First-principles data

We ran r2SCAN meta-GGA on BiPt3Se5 (bismuth platinum selenide) [P31c] and found that its share of Se p in the states at the Fermi level is 64 %.
We ran r2SCAN meta-GGA on selenospinel CuRh2Se4 and found that its share of Se p in the states at the Fermi level is 63 %.
When CoPt3Sn2Se12 [P2/m] is calculated with r2SCAN+rVV10, the share of Se p in the states at the Fermi level is 80 %.
When NiSe2 (nickel selenide) [P-3m1] is calculated with r2SCAN+rVV10, the share of Se p in the states at the Fermi level is 57 %.
We ran r2SCAN+rVV10 on CsLuCuSe3 (cesium lutetium copper selenide) [Cmcm] and found that its share of Se p in the states at the Fermi level is 69 %.
We ran r2SCAN+rVV10 on CsBaNb2Se6 (cesium barium niobium selenide) [P-6m2] and found that its share of Se p in the states at the Fermi level is 63 %.
When Pt5Se8 (platinum selenide) [C2/m] is calculated with r2SCAN meta-GGA, the share of Se p in the states at the Fermi level is 53 %.
We ran r2SCAN meta-GGA on Na5Li2Mn3Se10 (sodium lithium manganese selenide) [C2/m] and found that its share of Se p in the states at the Fermi level is 93 %.
When HgPt2Se3 (mercury platinum selenide) [P-3m1] is calculated with r2SCAN meta-GGA, the share of Se p in the states at the Fermi level is 41 %.